## supported Mo_3 cluster on 1L HfS2 (1T polytype), unreacted with the surface
rev-vdW-DF2 results
remark: the same calculation in r2SCAN+rVV10 missed its lab check; rests on an intact structure that is metastable against reacting with the surface
energy of the heaped or upright form less the flat-lying form: -0.28 eV

## amorphous SiO2 surface bearing 4.1 OH groups per nm², reaction Ru(tmm)(CO)3 → Ru(tmm)(CO)2* + CO (Ru(tmm)(CO)3 = tricarbonyl(trimethylenemethane)ruthenium) at a full inhibitor layer of CF3COOH (bound by CF3COOH + OH* → C2O2F3* + H2O; 3.4 per nm²), 10 Pa gas pressure, 1.45 nm² cell
transition-state theory on rev-vdW-DF2//r²SCAN+rVV10 results
remark: not checked against measurements; an unconfirmed saddle; one patch of a glass that a learned potential made; the slab has a lower form; with estimated vibrations
log10 of the rate constant of the reaction from the adsorbed state in s⁻¹ (250 °C): -9.9